First-principles data

We ran r²SCANh on Ca(N3)2 (calcium azide) (Fddd) and found that its net magnetization is 0.00 μB per atom.
When barium hexagallate (BaGa12O19) is calculated with r²SCAN+rVV10, the net magnetization is 0.00 μB per atom.
We ran r²SCAN+rVV10 on Cd4TeSeS2 (I-4) and found that its net magnetization is 0.00 μB per atom.
We ran r²SCAN on Cd7Ag (Fm-3m) and found that its net magnetization is 0.00 μB per atom.
We ran r²SCAN+rVV10 on ilmenite-type magnesium metastannate (R-3) and found that its net magnetization is 0.00 μB per atom.
When ZnAg2SiO4 (Pc) is calculated with r²SCAN+rVV10, the net magnetization is 0.00 μB per atom.
When InMg2CuSe4 (Pmn2_1) is calculated with r²SCAN, the net magnetization is 0.00 μB per atom.
When NbNaSe2 (P6_3/mmc) is calculated with r²SCAN+rVV10, the net magnetization is 0.00 μB per atom.